Simulation summary

We ran hybrid DFT (HSE06) on Cl_O in a-InGaZnO4 (cooling rate 270 K/ps) (E_F at the CBM, chemical potentials referenced to ½Cl2 and ½O2) (remark: a learned potential made the glass; not checked against measurements) and found that its SD of E_form over sites (charge state +1) is 0.74 eV.
When the P_Al defect in α-Al2O3 (charge +1, spin 1/2, about C3 symmetry, nucleus: O with 3 Al at 1.81 to 1.94 Å, 2.23 Å from the atom with the most spin, mean of 3 alike) is calculated with PBEsol on HSE06 geometries (remark: this charge is never the stable one), the a_iso(¹⁷O) is -60.2 MHz, the ¹⁷O dipolar hyperfine coupling T (A∥ = a_iso + 2T) is -16.6 MHz, the ¹⁷O quadrupole coupling constant is 2.03 MHz and the ∫(ρ↑ − ρ↓) dV over the atom's Voronoi cell is 0.106 electrons.
We ran DFT (r2SCAN) on the Si adatom on the MnP-type IrSi(011) surface with Si termination (bulk-truncated surface, most stable termination) (remark: this method missed its lab check on pure metals' adatoms; the perfect crystal would probably distort at 0 K; the crystal distorts easily, so it may depend on the cell; may not be converged with the cell's size) and found that its Q_∥ (E_f + E_m) for diffusion parallel to [100], stoichiometric crystal at 300 °C is 2.30 eV and its E_f + E_m, diffusion ⊥ [100], stoichiometric, 300 °C is 1.34 eV.
We ran harmonic transition-state theory on rev-vdW-DF2 on bond scission in adsorbed CH2CHC yielding CHCHC* + H* on the Ni/Si termination of NiSi(010) (Miller indices for b < a < c) (remark: this method missed its lab check on barriers) and found that its lg(k_fwd/s⁻¹) at 200 °C is 0.7, its lg(k_fwd/s⁻¹) at 300 °C is 2.9, its lg(k_fwd/s⁻¹) at 400 °C is 4.4 and its log₁₀(k_−1/s⁻¹), reverse step, per site with θ = 1 for each reacting adsorbate, T = 300 °C is 3.4.